{"compound": "Ni5Pt4", "space_group": "I4/mmm", "method": "r2SCAN", "enthalpy of formation [eV per atom]": -0.1}
{"compound": "NaLaY6Zr2N10", "space_group": "P-6m2, hexagonal", "method": "r2SCAN", "bulk modulus B_0 [GPa]": 148}
{"compound": "Be4GeSi2BC3N", "space_group": "R3m, rhombohedral", "system": "H_{i} center", "method": "a hydrogen-like model (on r2SCAN's band mass)", "remark": "a hydrogen-like estimate", "acceptor CTL w.r.t. VBM [eV]": 0.03, "deepest defect energy level (above the VBM or below the CBM, whichever is closer) [eV]": 0.03}
{"compound": "(211)-oriented TiTaAl2 surface", "space_group": "P4/mmm, tetragonal", "method": "r2SCAN", "electron work function [eV]": 4.1}
{"compound": "GeV2MoO10", "space_group": "P2_1, monoclinic", "system": "element: Li", "method": "r2SCAN+U", "theoretical specific capacity for lithium insertion [mAh/g]": 61}
{"compound": "LiAl4Sb4I", "space_group": "Pmn21", "method": "r2SCAN+rVV10", "enthalpy of formation [eV per atom]": -0.4}
{"compound": "ZnH2", "space_group": "I-42d, tetragonal", "method": "r2SCAN", "enthalpy of formation [eV per atom]": 0.1}
{"compound": "Bi2MoO5Cl2", "space_group": "C2/m, monoclinic", "method": "r2SCAN+rVV10", "elastic shear modulus [GPa]": 27, "Young's modulus E [GPa]": 68}
{"compound": "La2S3", "space_group": "Pnma", "system": "S vacancy", "method": "a hydrogen-like model (on r2SCAN's band mass)", "remark": "a hydrogen-like estimate", "E_C − E_D (HSE06) [eV]": 0.02, "ΔE between deepest V_anion level and nearest band edge (HSE06) [eV]": 0.07}
{"compound": "Cr4GaB4", "space_group": "Immm, orthorhombic", "method": "r2SCAN", "volume [Å³/atom]": 9}
{"compound": "Al2CO", "space_group": "I-42d, tetragonal", "method": "r2SCAN", "enthalpy of formation [eV per atom]": -1.4}
{"compound": "ordered AgIn0.5Ga0.5Te2", "space_group": "I-4, tetragonal", "method": "HSE06+D3", "volume [Å³/atom]": 31}